Calculated properties

matlockite-type BiOI was studied in r2SCAN+rVV10 with independent particles and r2SCAN+rVV10's gap, where absorption reaches 1 per μm (remark: by direct transitions alone, 0.53 eV above the indirect gap), where its optical absorption edge taken at α = 1 μm⁻¹ equals 2.43 eV.
triclinic Sr₃OI₄ in P1̄, No. 2 was studied in r2SCAN+rVV10, where its formation energy from the elements equals -2.19 eV per atom.
Within r2SCAN, monoclinic YNbO₄ in P2/c, No. 13 is found to have a formation energy from the elements of -3.46 eV per atom.
beta-Cd₃TeO₆ was studied in r2SCAN+rVV10, where its largest principal effective mass of holes equals 3.55 m₀, its separation ΔE between the top valence band and the next lower band at the hole band edge equals 0.17 eV, its minimum CB to CB+1 separation ΔE_min around the CBM equals 3.23 eV, its minimum splitting between the top two valence bands near the VBM equals 0.00 eV, its splitting between the spin-up and spin-down conduction band minima equals 0.00 eV and its abs(Ev↑ − Ev↓) equals 0.00 eV.